Computed values

formula	functional	remark	energy of reaction with all species adsorbed separately [eV]
the reaction MoCl4* + BH2* → MoCl3* + BH2Cl* on Mo(111)	optB88-vdW//rev-vdW-DF2	this method puts whole depositions too far uphill	-0.96